With HISS, we obtain for a regular Si-N bond near the interface of Si3N4 on the polar faces of Al0.25Ga0.75N (1.1 Å into the amorphous Si3N4 from interface 2, the N face, (000-1), of Al0.25Ga0.75N against Si3N4, total charge 0, reaction: among the atoms of Si-N + a free H atom, a step that forms N-H) (remark: one path at one site in one model; an end point may not be fully relaxed; the start is hardly a minimum; not checked against measurements) an E_initial (ref. neutral site + isolated H atom) of -0.13 eV.